Computed values

Task: estimate the HISS result for Ru replacing Hf (Ru_Hf) in monoclinic HfO2 in P2_1/c (net magnetization 3 μB (q = +1), 2 μB (q = 0)) (remark: such values missed their lab check).
Answer: relaxation energy (charge +1, from the geometry of charge 0) 0.86 eV, Huang Rhys factor (charge +1, from the geometry of charge 0) 17, effective phonon energy (charge +1, along the +1/0 configuration coordinate) 42 meV, relaxation energy (charge 0, from the geometry of charge +1) 0.91 eV, Huang Rhys factor (charge 0, from the geometry of charge +1) 18 and effective phonon energy (charge 0, along the +1/0 configuration coordinate) 43 meV

Q: What does HISS give for interstitial Fe in β-Si3N4 in P63/m (net spin 3 μB at charge +1 and 2 μB at charge 0) (remark: such values missed their lab check)?
A: The relaxation energy (charge +1, from the geometry of charge 0) is 0.57 eV, the Huang Rhys factor (charge +1, from the geometry of charge 0) is 6.2, the effective phonon energy (charge +1, along the +1/0 configuration coordinate) is 79 meV, the relaxation energy (charge 0, from the geometry of charge +1) is 0.55 eV, the Huang Rhys factor (charge 0, from the geometry of charge +1) is 6.0 and the effective phonon energy (charge 0, along the +1/0 configuration coordinate) is 76 meV.